At the r2SCAN meta-GGA level, an O atom (bonded to 2 In and 1 Zn; 3.30 Å from the defect) at interstitial H (charge +1; as a hydroxyl; nearest metals Ga at 2.5 Å, In at 2.7 Å, In at 2.7 Å, In at 2.8 Å and Zn at 3.1 Å) in reduced-density amorphous InGaZnO4 (ρ = 5.53 g cm⁻³) (remark: such values missed their lab check; a learned potential made the glass) shows a ¹⁷O quadrupole coupling C_Q (eQV_zz/h) of 5.54 MHz and a quadrupolar asymmetry parameter η_Q of 0.21.

According to DFT (PBEsol), the band of the O-H stretch of OH bonded to three In (3 modes per cell) at the reacting site before the step O-H* + HfCl4 → O-HfCl3* + HCl on hydroxylated (111) surface of bixbyite In2O3 with a bridging OH density of 3.4 nm⁻² (1.8 nm² cell) (remark: not checked against measurements) has an infrared band strength per cell for out-of-plane polarisation of 51 km/mol.